Calculated properties

| compound | symmetry | functional | bulk elastic modulus [GPa] |
|---|---|---|---|
| Ba3LaO4 | I4/mmm | SevenNet-l3i5 (machine-learned potential) | 61 |
| Ti2Ni2Zn3 | R-3m | MACE-MPA-0 (machine-learned potential) | 114 |